## HfTaNb(100) slab [I4mm, No. 107], 6.7 Å thick
PET-MAD-S 1.6 (machine-learned potential) results
E_surf: 2.36 J/m²

## WMo8(100) slab [I4/mmm, No. 139], 9.4 Å thick
optPBE-vdW results
remark: doubtful: it includes the strain energy of another functional's geometry
E_surf: 3.25 J/m²

## Sc4GaGeC2 [P-6m2], (11-20) surface, 4.9 Å film
MACE-MPA-0 (machine-learned potential) results
E_surf: 1.37 J/m²

## Hf4Rh3Zn(100) slab [I4/mmm, No. 139], 9.2 Å thick
r2SCAN+SOC results
remark: doubtful: it includes the strain energy of another functional's geometry
E_surf: 1.63 J/m²

## NbRh8 [I4/mmm], (100) surface, 8.1 Å film
PBEsol results
E_surf: 2.83 J/m²

## RuPt2Au [R-3m], (11-20) surface, 5.5 Å film
SOGGA results
remark: doubtful: it includes the strain energy of another functional's geometry
E_surf: 2.38 J/m²

## fcc Pt(311) slab, 9.5 Å thick
PBEsol results
E_surf: 2.22 J/m²
measured: Pt (Fm-3m): mean surface energy 2.28 J/m² (at the melting point)

## Nb4W5 [I4/mmm], (100) surface, 19.2 Å film
r2SCAN+D3(BJ)-ATM results
E_surf: 4.06 J/m²